DFT results

ScGaN2 [Pmc21] by r²SCAN, for one domain at 0 K -> magnitude of the longitudinal piezoelectric coefficient d33 along c 29.9 pC/N
magnesium silicon nitride [Pna2_1] by r²SCAN, for one domain at 0 K -> magnitude of the longitudinal piezoelectric coefficient d33 along c 0.0 pC/N